Cl-Si(100) (2×1, singly terminated dimer atoms) relative to a-SiO2 at a surface OH coverage of 4.1 nm⁻², initial uptake of SiH4 with no inhibitor, precursor gas at 10 Pa; transition-state theory on optB88-vdW//r2SCAN+rVV10 (no better than guessing on published processes) (remark: r2SCAN+rVV10 missed its lab check on sticking probabilities; first steps on ideal surfaces, not a film's selectivity; one patch of a glass that a learned potential made; the limits are for a further step that takes 1 s or no time; the slab has a lower form; this approach missed its lab check on selectivity); lower limit of the log10 uptake rate ratio (Cl-terminated Si/SiO2) at 400 °C: -9.7; lower limit of the log10 uptake rate ratio (Cl-terminated Si/SiO2) at 500 °C: -10.2; lower limit of the log10 uptake rate ratio (Cl-terminated Si/SiO2) at 600 °C: -10.5; upper bound on log₁₀[r_uptake(Cl-terminated Si)/r_uptake(SiO2)] at T = 400 °C: -2.0; upper bound on log₁₀[r_uptake(Cl-terminated Si)/r_uptake(SiO2)] at T = 500 °C: -1.6; upper bound on log₁₀[r_uptake(Cl-terminated Si)/r_uptake(SiO2)] at T = 600 °C: -1.3